| Compound | Space group | Functional | Remark | Elastic Debye temperature [K] |
|---|---|---|---|---|
| ordered Sc0.5Ga0.25Al0.25N | P3m1 | DFT (PBEsol) | - | 568.1 |
| PtAg2In intermetallic | I-4m2 | DFT (PBEsol) | doubtful: it relaxed to a cell whose proportions differ from the given one's by over 8% | 209.8 |
| InAlBP3 | Cm | PET-MAD-S 1.6 (machine-learned potential) | - | 492.1 |
| Ca2H2BrI | P4mm | PBEsol+D3(BJ) | doubtful: it relaxed to a cell whose proportions differ from the given one's by over 8% | 315.3 |